| compound | case | method | remark | specific resistance added to the clean boundary's [fΩ m²] | specific resistance [fΩ m²] | mean electron reflection probability [%] | Landauer conductance per area [×10¹⁵ S/m²] |
|---|---|---|---|---|---|---|---|
| substitutional W on Ru sites at the Σ3 (111)[1-10] STGB in CsCl-structured RuAl | 1.62 solute atoms per nm² | r2SCAN + Landauer transport | this method missed its lab check on pure metals' clean boundaries; may not be converged | 0.12 | 1.62 | 69.3 | 0.4266 |